Simulation summary

Q: What does r2SCAN+rVV10 give for Cs4CaSn3Se9 in R3, no. 146?
A: The electrons per atom (filled shells, Cs 5p) is 6.0, the band centre from the valence band top (filled shells, Cs 5p) is -7.89 eV, the electrons per atom (filled shells, Sn 5s) is 1.2, the band centre from the valence band top (filled shells, Sn 5s) is -7.59 eV, the electrons per atom (filled shells, Sn 5p) is 2.1 and the electrons per atom (filled shells, Se 4p) is 4.8.

Q: What does r2SCAN give for Ca2VPt3Si4 in P-4m2, no. 115?
A: The electrons per atom (filled shells, V 3d) is 4.0, the band centre from the Fermi level (filled shells, V 3d) is -1.60 eV, the electrons per atom (filled shells, Pt 5d) is 9.0, the band centre from the Fermi level (filled shells, Pt 5d) is -4.38 eV, the electrons per atom (filled shells, Si 3p) is 3.1 and the band centre from the Fermi level (filled shells, Si 3p) is -3.66 eV.

Q: What does r2SCAN+rVV10 give for Ba3CaS4 in Cmmm, no. 65?
A: The electrons per atom (filled shells, Ba 5p) is 6.0, the band centre from the valence band top (filled shells, Ba 5p) is -11.51 eV, the electrons per atom (filled shells, S 3p) is 5.5 and the band centre from the valence band top (filled shells, S 3p) is -0.92 eV.

Task: estimate the r2SCAN result for CaPd2Sb2 in P4/nmm, no. 129.
Answer: electrons per atom (filled shells, Pd 4d) 9.4, band centre from the Fermi level (filled shells, Pd 4d) -3.39 eV, electrons per atom (filled shells, Sb 5s) 1.7, band centre from the Fermi level (filled shells, Sb 5s) -9.67 eV, electrons per atom (filled shells, Sb 5p) 3.7 and band centre from the Fermi level (filled shells, Sb 5p) -3.43 eV